Computed values

| compound | symmetry | system | theory | remark | result |
|---|---|---|---|---|---|
| Ni2Si | Pnma | Cd migration by the interstitial mechanism, axes b < a < c | r2SCAN | not checked against measurements; the whole cell distorts, so it may depend on the cell's size | Em along [010] 1.51 eV; 3D migration barrier 1.74 eV; highest saddle-point energy along the Cd diffusion path relative to bulk Cd 6.80 eV |
| purple plague | No. 225 | vacancy-assisted Cr migration, substituting for Al, as a complex with a vacant Al site | PBEsol on r2SCAN geometries | not checked against measurements; activation energies built on it missed their lab check | 3D migration barrier 1.08 eV; highest saddle-point energy for solute jumps, relative to the most stable solute–vacancy pair 1.20 eV |
| tantalum nitride | No. 189 | vacancy-assisted Ga migration, substituting for Ta, as a complex with a vacant Ta site | RPBE on r2SCAN geometries | not checked against measurements; activation energies built on it missed their lab check | migration barrier within the (001) plane 4.33 eV; upper bound on the migration barrier for three-dimensional diffusion 5.25 eV; highest saddle-point energy for solute jumps, relative to the most stable solute–vacancy pair 3.78 eV |
| ZrC | Fm-3m | Si migration by the vacancy mechanism, on Zr's site, paired with a vacancy of Zr | r2SCAN | not checked against measurements; a lower path may be missing; activation energies built on it missed their lab check | 3D migration barrier 4.66 eV; highest saddle-point energy for solute jumps, relative to the most stable solute–vacancy pair 2.97 eV |
| scandium trialuminide | No. 221 | vacancy-assisted Be migration, substituting for Al, as a complex with a vacant Al site | r2SCAN | not checked against measurements; activation energies built on it missed their lab check | 3D migration barrier 1.11 eV; highest saddle-point energy for solute jumps, relative to the most stable solute–vacancy pair 1.02 eV |
| diffusion of the pair of substitutional Ni and a vacancy on Ti sites in bulk C54 TiSi2 | - | - | RPBE | not checked against measurements | migration activation energy 3.74 eV |
| magnesium oxide | - | Sn diffusing interstitially, path: the lowest for long-range travel, charge +2 | HSE06 | not checked against measurements | migration barrier Em 1.76 eV; activation volume for migration (positive when the barrier increases with pressure) 5.0 Å^3; strain derivative of the migration barrier for biaxial strain in the (001) plane (tensile positive), minimum over orientations -264 meV/%; maximum ∂Em/∂ε_biax over orientations, (001) plane, tensile strain positive 26 meV/%; smallest signed change in migration barrier per unit tensile strain over all orientations, uniaxial stress along [110] -192 meV/%; max. dE_m/dε over orientations (uniaxial stress ∥ [110], tensile ε > 0) 12 meV/% |
| diffusion of the Al self-interstitial in bulk corundum Al2O3 | - | charge state of the defect: +3 | r2SCAN | this method missed its lab check; no finite-size charge correction | migration activation energy 1.42 eV |
| diffusion of the interstitial C along the coincidence interface of tetragonal MoSi2(110) with Si-terminated 3C-SiC(111) | - | 4:9 surface unit cells, twist angle 0.1°, in-plane strain in SiC of -2% and -2.3% | RPBE | the same calculation in r2SCAN missed its lab check; an idealized interface | Em along [-111] 2.24 eV; in-plane migration barrier perpendicular to [-111] 2.57 eV; lowest-direction migration energy relative to bulk 1.88 eV; migration barrier in the easiest direction minus the bulk's, plus the segregation energy -2.26 eV |
| diffusion of the pair of substitutional As and a vacancy on Si sites along the (114)[1-10] symmetric tilt grain boundary in C11b MoSi2 | - | - | r2SCAN | not checked against measurements | Em along [1-10] 2.26 eV; Em along [22-1] 3.24 eV; lowest-direction migration energy relative to bulk 1.35 eV; migration barrier in the easiest direction minus the bulk's, plus the segregation energy -1.01 eV |
| zirconium | No. 194 | vacancy-assisted Bi migration, substituting for Zr, as a complex with a vacant Zr site | r2SCAN | not checked against measurements | migration barrier within the (001) plane 0.79 eV; upper bound on the migration barrier for three-dimensional diffusion 1.05 eV; highest saddle-point energy for solute jumps, relative to the most stable solute–vacancy pair 0.79 eV; Eb(solute–vacancy), with Eb > 0 for attraction 0.32 eV |
| hexagonal germanium dioxide | - | Ti diffusing interstitially, path: the lowest for long-range travel, charge +2 | r2SCAN | not checked against measurements | migration barrier Em 2.30 eV; activation volume for migration (positive when the barrier increases with pressure) -13.6 Å^3; biaxial strain sensitivity of the activation energy for migration, (001) plane, tension positive 75 meV/%; smallest signed change in migration barrier per unit tensile strain over all orientations, uniaxial stress along [100] 7 meV/%; max. dE_m/dε over orientations (uniaxial stress ∥ [100], tensile ε > 0) 39 meV/% |
| cadmium telluride | - | F diffusing interstitially, path: the lowest for long-range travel, charge -1 | HSE06 | not checked against measurements | migration barrier Em 0.89 eV; activation volume for migration (positive when the barrier increases with pressure) -2.1 Å^3; strain derivative of the migration barrier for biaxial strain in the (001) plane (tensile positive), minimum over orientations -30 meV/%; maximum ∂Em/∂ε_biax over orientations, (001) plane, tensile strain positive 20 meV/%; smallest signed change in migration barrier per unit tensile strain over all orientations, uniaxial stress along [110] -44 meV/%; max. dE_m/dε over orientations (uniaxial stress ∥ [110], tensile ε > 0) 14 meV/% |
| zirconium disilicide | No. 63 | vacancy-assisted Ni migration, Si-site substitution with a V_Si partner, c < a < b setting | optB86b-vdW on r2SCAN geometries | not checked against measurements; activation energies built on it missed their lab check | Em along [001] 0.92 eV; upper bound on Em for in-plane migration in (010) 1.05 eV; upper bound on the migration barrier for three-dimensional diffusion 1.73 eV; highest saddle-point energy for solute jumps, relative to the most stable solute–vacancy pair 0.89 eV |
| TiC | Fm-3m | Sn migration by the interstitial mechanism | r2SCAN | not checked against measurements | 3D migration barrier 4.56 eV; highest saddle-point energy along the Sn diffusion path relative to bulk Sn 14.16 eV; E_int − E_min, with E_int for the true interstitial and E_min for the lowest-energy form, on a host site 3.05 eV; direct interstitial hopping barrier (no intermediate substitutional configuration) 1.51 eV |
| Ru2Al3 | No. 139 | vacancy-assisted Nb migration, starting from an Nb_Ru–V_Ru pair, whose minimum-energy arrangement puts Nb on the Al sublattice | r2SCAN | not checked against measurements; an upper bound; activation energies built on it missed their lab check | migration barrier within the (001) plane 3.10 eV; upper bound on the migration barrier for three-dimensional diffusion 8.43 eV; highest saddle-point energy for solute jumps, relative to the most stable solute–vacancy pair 2.01 eV |